{"formula": "Ag2AuAlF6", "sg": "C2/m", "xc": "DFT-r2SCAN", "electric field gradient Vzz at Ag [×10²¹ V/m²]": -6.98, "EFG asymmetry parameter η at the Ag site": 0.67, "electric field gradient Vzz at Al [×10²¹ V/m²]": 2.24, "EFG asymmetry parameter η at the Al site": 0.03, "magnitude of e²qQ/h at the Al site [MHz]": 7.96, "highest-frequency Al NQR line [MHz]": 2.39}
{"formula": "TiTaZn₂", "sg": "P4/mmm", "xc": "DFT-r2SCAN", "interband ε2 averaged over 800–2500 nm": 24}
{"formula": "LaMg₄Ag", "sg": "P6̄2m", "xc": "DFT-r2SCAN", "density of states at the Fermi level [per eV per atom]": 0.62}
{"formula": "titanium", "sg": "Ibam", "xc": "DFT-r2SCAN", "small-sphere absorption in water over the 400–700 nm range [μm²/μm³]": 11, "small-sphere absorption in water over the 700–1350 nm range [μm²/μm³]": 3.5}
{"formula": "MnGe(SO₄)₃", "sg": "R3c", "xc": "r2SCAN+U", "net magnetization [Bohr magnetons per atom]": 0.00}
{"formula": "YHfAl", "sg": "P4/nmm", "xc": "DFT-r2SCAN", "R(450 nm) [%]": 46, "R(550 nm) [%]": 49, "R(633 nm) [%]": 60, "R(650 nm) [%]": 61}
{"formula": "Th₃PN₆", "sg": "Cmc2₁", "xc": "DFT-HSE06", "computed band gap [eV]": 0.00}
{"formula": "Na2PdCl4", "sg": "P4/ncc", "xc": "r2SCAN shifted to the HSE06 gap", "refractive index extrapolated to infinite wavelength": 1.76, "ε∞": 3.10, "index of refraction at 589 nm": 1.81, "long-wavelength refractive-index anisotropy": 0.232, "double refraction for 589 nm light": 0.270, "Abbe coefficient": 22}
{"formula": "Na₂Pb(BO₃)₂", "sg": "R3̄", "xc": "DFT-r2SCAN", "B–O nearest-neighbor distance [Å]": 1.38, "Pb–O nearest-neighbor distance [Å]": 2.17, "Na–O nearest-neighbor distance [Å]": 2.29}
{"formula": "C4H6N4O", "sg": "P21/c", "xc": "r2SCAN+rVV10 shifted to the HSE06 gap", "refractive index extrapolated to infinite wavelength": 1.74, "ε∞": 3.03, "index of refraction at 589 nm": 1.78, "long-wavelength refractive-index anisotropy": 0.193, "double refraction for 589 nm light": 0.211, "Abbe coefficient": 28}
{"formula": "Y₃NiIr", "sg": "C2/m", "xc": "DFT-r2SCAN", "R(450 nm) [%]": 51, "R(550 nm) [%]": 53, "R(633 nm) [%]": 53, "R(650 nm) [%]": 53}
{"formula": "V₂MoMn₃B₄", "sg": "Amm2", "xc": "DFT-r2SCAN", "density of states at the Fermi level [per eV per atom]": 0.39}
{"formula": "MgCu2-type NpNi₂", "xc": "DFT-r2SCAN", "ωp [eV]": 2.04, "RMS Fermi velocity [×10⁵ m/s]": 2.26, "ρ0 × λ [×10⁻¹⁶ Ω m²]": 31.5}
{"formula": "YZrNbN3", "sg": "P21/m", "xc": "DFT-r2SCAN", "small-sphere absorption in water over the 400–700 nm range [μm²/μm³]": 12, "small-sphere absorption in water over the 700–1350 nm range [μm²/μm³]": 8.2}
{"formula": "LaTiS3", "sg": "Pnma", "xc": "DFT-r2SCAN", "average La Bader charge [e]": 1.90, "average Ti Bader charge [e]": 1.72, "average S Bader charge [e]": -1.21}
{"formula": "CaCoRuB₂", "sg": "I4̄m2", "xc": "DFT-r2SCAN", "unscreened Drude plasma energy [eV]": 4.01, "smallest principal value of unscreened ħω_p [eV]": 2.72, "energy of the lowest plasmon mode [eV]": 14.78, "solar absorptance at zero transmittance [%]": 59, "luminous transmittance of a 10 nm thick film [%]": 38, "hyperbolic window width [eV]": 0.00}
{"formula": "WBr₃Cl", "sg": "P1̄", "xc": "DFT-HSE06", "computed lowest direct bandgap [eV]": 1.02}
{"formula": "BaSrMg", "sg": "I4mm", "xc": "DFT-r2SCAN", "average Bader volume of Ba [Å3]": 43.2, "average Bader volume of Sr [Å3]": 38.8, "average Bader volume of Mg [Å3]": 58.5}
{"formula": "SrIrGa", "sg": "C2/m", "xc": "DFT-r2SCAN", "computed band gap including spin-orbit coupling [eV]": 0.00}
{"formula": "SrBiMn₂O₆", "sg": "I4mm", "xc": "r2SCAN+U", "mean atomic volume [Å^3/atom]": 11.7}
{"formula": "Pd₅Au₅In₂", "sg": "C2/m", "xc": "DFT-r2SCAN", "palladium 4d occupation number per atom": 9.4, "normalized first moment of the occupied Pd 4d projected density of states about EF [eV]": -2.54, "gold 5d occupation number per atom": 9.7, "normalized first moment of the occupied Au 5d projected density of states about EF [eV]": -4.48, "indium 5s occupation number per atom": 1.2, "normalized first moment of the occupied In 5s projected density of states about EF [eV]": -6.42}
{"formula": "K₃Pd₂H₄", "sg": "Cmcm", "xc": "DFT-r2SCAN", "Pd–H nearest-neighbor distance [Å]": 1.79, "K–H nearest-neighbor distance [Å]": 2.74}
{"formula": "CaMg₃In₂", "sg": "C2/m", "xc": "DFT-r2SCAN", "second-order elastic constant C44 [GPa]": 22.9, "second-order elastic constant C55 [GPa]": 16.6, "second-order elastic constant C66 [GPa]": 29.6, "second-order elastic constant C15 [GPa]": 1.5, "second-order elastic constant C25 [GPa]": -1.8, "second-order elastic constant C35 [GPa]": 9.3}
{"formula": "Pd₈Bi₃Te", "sg": "Cm", "xc": "DFT-r2SCAN", "palladium 4d occupation number per atom": 9.4, "normalized first moment of the occupied Pd 4d projected density of states about EF [eV]": -2.83, "bismuth 6s occupation number per atom": 1.8, "normalized first moment of the occupied Bi 6s projected density of states about EF [eV]": -11.25, "bismuth 6p occupation number per atom": 3.1, "normalized first moment of the occupied Bi 6p projected density of states about EF [eV]": -3.68}